WPaRb$_2$O$_6$ (Fm$\bar{3}$m) by r²SCAN → position of the reflectivity dip 640 nm, reflectivity at the dip wavelength 6 %
WTa$_7$ (R$\bar{3}$m) by r²SCAN → position of the reflectivity dip 570 nm, reflectivity at the dip wavelength 41 %
Bi$_3$Pr$_5$ (P6$_3$/mcm) by r²SCAN+rVV10 → position of the reflectivity dip 560 nm, reflectivity at the dip wavelength 36 %
Tl4N2Br5 (C2/m) by r²SCAN+rVV10 → position of the reflectivity dip 530 nm, reflectivity at the dip wavelength 11 %
RhCaAs (I4/mmm) by r²SCAN → position of the reflectivity dip 600 nm, reflectivity at the dip wavelength 39 %
In$_2$MgLa$_3$ (P4/mmm) by r²SCAN → position of the reflectivity dip 630 nm, reflectivity at the dip wavelength 54 %
Ga$_3$PdScY$_2$Ge$_2$ (Amm2) by r²SCAN → position of the reflectivity dip 540 nm, reflectivity at the dip wavelength 50 %
Au$_{14}$CuMg (P4/mmm) by r²SCAN → position of the reflectivity dip 460 nm, reflectivity at the dip wavelength 42 %
SnInMo (Fddd) by r²SCAN → position of the reflectivity dip 540 nm, reflectivity at the dip wavelength 46 %
Al$_2$Y$_2$GeSi (Amm2) by r²SCAN → position of the reflectivity dip 550 nm, reflectivity at the dip wavelength 51 %
TiV5Mo4 (P4/mmm) by r²SCAN → position of the reflectivity dip 420 nm, reflectivity at the dip wavelength 53 %
La$_8$As$_4$P$_3$S (R$\bar{3}$m) by r²SCAN+rVV10 → position of the reflectivity dip 480 nm, reflectivity at the dip wavelength 29 %
Hf$_5$InS$_8$ (C2/m) by r²SCAN → position of the reflectivity dip 510 nm, reflectivity at the dip wavelength 21 %
CuIrTi (Cmcm) by r²SCAN → position of the reflectivity dip 480 nm, reflectivity at the dip wavelength 51 %
Sc2MgNi2 (Immm) by r²SCAN → position of the reflectivity dip 480 nm, reflectivity at the dip wavelength 48 %
Zn$_2$Ni$_3$Sc$_2$ (R$\bar{3}$m) by r²SCAN → position of the reflectivity dip 690 nm, reflectivity at the dip wavelength 47 %